DFT-r2SCAN predicts that W2Ni3P (R-3m) (remark: with spin-orbit coupling) has an energy above the convex hull of competing phases of 62 meV/atom.